Calculated properties

r2SCAN meta-GGA run on RhPt (R-3m) (remark: doubtful) finished: energy relative to the P4/mmm structure = 9.94 meV/atom
HSE12s run on TaPt (P4/nmm) (remark: doubtful: it includes the strain energy of another functional's geometry) finished: energy relative to the P4/mmm structure = -33.21 meV/atom
HSE06 hybrid DFT run on Pt2CuAl (I4/mmm) (remark: doubtful: it includes the strain energy of another functional's geometry) finished: energy relative to the P4/mmm structure = -19.33 meV/atom
HSE06 hybrid DFT run on NiAu3 (P63/mmc) (remark: doubtful: it includes the strain energy of another functional's geometry) finished: energy relative to the P4/mmm structure = 48.32 meV/atom